First-principles data

[HSE06] HfZrTi2S8 (P1) (remark: doubtful: it includes the strain energy of another functional's geometry): mixing energy relative to HfTiS4 and ZrTiS4 in the Pc structure = 0.067 meV per atom